{"compound": "amorphous mixed oxide of indium, gallium and zinc in the atomic proportions 2:1:3", "system": "O atom (bonded to 1 In, 1 Ga and 1 Zn at 1.85 to 2.12 Å), pristine structure from quench run 1", "method": "LAK on r2SCAN geometries", "remark": "such values missed their lab check; a learned potential made the glass", "¹⁷O quadrupolar coupling constant C_Q [MHz]": 4.10}
{"compound": "amorphous mixed oxide of indium, gallium and zinc in the atomic proportions 2:2:1", "system": "O atom (bonded to 4 In at 2.05 to 2.33 Å), pristine structure from quench run 6", "method": "DFT-r2SCAN", "remark": "such values missed their lab check; a learned potential made the glass", "¹⁷O quadrupolar coupling constant C_Q [MHz]": 2.24, "EFG tensor asymmetry": 0.54}